With r2SCAN+SOC, we obtain for a (010) slab of indium aluminum phosphide (In$_{3}$Al$_{2}$P$_{5}$) (C2/m, no. 12) (thickness t = 3.7 Å) an electron affinity of 4.6 eV.

With PBEsol, we obtain for a (001) slab of lanthanum titanium oxide (LaTiO$_{3}$) (C2/m, no. 12) (thickness t = 5.8 Å) an electron affinity of 2.5 eV.